Computed values

formula & symmetry & method & spin-orbit-corrected cohesive energy E_coh [eV atom⁻¹] \\
\hline
TaO2(OH) & P1 & DFT (r2SCAN) & 6.13 \\